According to DFT-LDA, the (100) facet of HfCoNiSi₂ (I4̄m2) (slab thickness = 3.7 Å) has a work function φ of 4.43 eV.